1. a-InGaZnO4 at a low density of 5.53 g/cm³, O atom (bonded to 1 In, 1 Ga and 1 Zn; 3.05 Å from the defect) at an O vacancy (charge 0; the missing O was bonded to 1 In, 2 Ga and 1 Zn; nearest metals Zn at 1.5 Å, Ga at 1.7 Å, Ga at 2.3 Å, In at 2.4 Å and Ga at 3.7 Å): DFT (r2SCAN) (remark: such values missed their lab check; a learned potential made the glass) ¹⁷O quadrupole coupling constant (C_Q) 4.17 MHz, electric-field-gradient (EFG) asymmetry η 0.40